Q: What does LAK on r2SCAN geometries give for an O atom (bonded to 1 In and 2 Ga; to 2 In and 2 Ga without the defect; 3.16 Å from the defect) at an O vacancy (charge +2; the missing O was bonded to 1 In, 1 Ga and 1 Zn; nearest metals Ga at 1.9 Å, Zn at 2.0 Å, In at 2.6 Å, Ga at 3.3 Å and Ga at 3.3 Å) in amorphous 2:1:2 indium-gallium-zinc oxide (remark: such values missed their lab check; a learned potential made the glass; includes a lasting rearrangement of the glass)?
A: The ¹⁷O C_Q is 4.94 MHz.

Task: estimate the HSE06 + transition-state theory with r2SCAN prefactors result for interstitial H in amorphous In-Ga-Sn oxide (In:Ga:Sn = 4:1:1) (155-atom sample no. 2) (remark: a learned potential made the glass; the activation energy is too high, to judge by measurements on In-Ga-Zn oxides).
Answer: log10 of the defect diffusion coefficient in cm²/s for charge state +1 at 100 °C -17.2, log10 of the defect diffusion coefficient in cm²/s for charge state +1 at 200 °C -14.0, log10 of the defect diffusion coefficient in cm²/s for charge state +1 at 300 °C -11.9 and log10 of the defect diffusion coefficient in cm²/s for charge state +1 at 400 °C -10.5

Q: What does r2SCAN give for an O atom (bonded to 1 In, 2 Ga and 1 Zn; 2.59 Å from the defect) at interstitial H (charge -1; as H on metal; nearest metals Zn at 1.6 Å, Ga at 2.2 Å, Ga at 2.6 Å, Ga at 3.0 Å and Zn at 3.1 Å) in amorphous 1:1:4 indium-gallium-zinc oxide (remark: not checked against measurements; a learned potential made the glass; usually not the lowest form at this charge; includes a lasting rearrangement of the glass; without the cell's charged background, about 0.2 eV higher per unit of positive charge; with the core hole its sign may differ)?
A: The initial-state oxygen 1s core-electron binding energy minus its mean value in the film without defects is 0.18 eV and the initial-state ΔBE(O 1s) vs. the same atom without the defect is -0.08 eV.

Task: estimate the HSE06 result for a chlorine-on-oxygen substitution complexed with a tantalum-on-zirconium substitution in baddeleyite (ZrO2) (charge -1, spin 1/2, on the O site with 3 Zr at a mean 2.09 Å, about C1 symmetry, nucleus: Cl with 1 Ta at 2.39 Å, 2 Zr at 2.45 to 2.60 Å and 3 O at 2.62 to 2.73 Å, part of the defect, 2.39 Å from the atom with the most spin) (remark: this charge is never the stable one; the sign means little, as η is near 1).
Answer: ³⁵Cl quadrupole coupling constant 12.1 MHz and η_Q 0.90

Q: What does optB88-vdW//rev-vdW-DF2 give for the reaction AlH(CH3)2* → AlH(CH3)* + CH3* on Al-terminated RuAl(100) precovered with 22.3 Ru per nm² (1.07 nm² cell) (remark: this method puts whole depositions too far uphill; a bond is so stretched that an adsorbate may be little more than its pieces; the program warned about an electronic state; an adsorbed state may be short-lived; it may split as it lands; the surface itself rearranges; the layer rearranges into a lower form than its reference; the layer has a lower arrangement that the search missed; the layer is metastable)?
A: The reaction energy at infinite separation of the adsorbed species is -0.56 eV.

Q: What does r2SCAN with a full core hole give for an O atom (neighbours Ga at 2.01 Å (which has 4 O), Ga at 2.01 Å (4 O), Zn at 2.06 Å (4 O), Zn at 2.14 Å (4 O); 2.21 Å from the defect) at an O vacancy (charge +2; the missing O was bonded to 1 In, 1 Ga and 2 Zn; nearest metals Zn at 2.1 Å, Zn at 2.2 Å, In at 2.4 Å, Ga at 2.5 Å and In at 3.0 Å) in amorphous 2:1:3 indium-gallium-zinc oxide (remark: such values missed their lab check; a learned potential made the glass)?
A: The E_onset(with defect) − E_onset(without defect) for the same atom's O K-edge absorption is -0.02 eV and the E_centroid(with defect) − E_centroid(without defect) for the same atom's O K-edge absorption is -0.59 eV.

Q: What does r2SCAN give for Nb on La's site in cubic La2O3 in Ia-3 (on the 24d site with 6 O neighbours at a mean 2.45 Å)?
A: The nearest-neighbour Nb–O distance, charge state +2 is 1.96 Å, the magnitude of the Nb displacement from its lattice site for defect charge +2 is 0.00 Å, the nearest-neighbour Nb–O distance, charge state +1 is 1.99 Å, the magnitude of the Nb displacement from its lattice site for defect charge +1 is 0.02 Å, the nearest-neighbour Nb–O distance, charge state 0 is 1.93 Å and the magnitude of the Nb displacement from its lattice site for defect charge 0 is 0.75 Å.

Q: What does r2SCAN give for an O atom (bonded to 1 In and 2 Ga; 3.08 Å from the defect) at an O vacancy holding two H (charge 0; as two H on metals; the missing O was bonded to 1 In and 2 Ga; nearest metals In at 1.9 Å, Ga at 2.0 Å, Ga at 2.5 Å, Ga at 3.2 Å and Ga at 3.6 Å) in amorphous 2:3:1 indium-gallium-zinc oxide (remark: not checked against measurements; a learned potential made the glass; includes a lasting rearrangement of the glass; with the core hole its sign may differ)?
A: The initial-state oxygen 1s core-electron binding energy minus its mean value in the film without defects is 0.33 eV and the initial-state ΔBE(O 1s) vs. the same atom without the defect is 0.00 eV.